HSE06 run on HfTiBrCl7 (P1, triclinic) (remark: doubtful: it includes the strain energy of another functional's geometry) finished: mixing enthalpy with respect to P2 HfTiCl8 and P2 HfTiBr8 = 2.963 meV/atom